triclinic NiFeOF$_3$ (P$\bar{1}$); r2SCAN+rVV10; net moment 0.50 μB/atom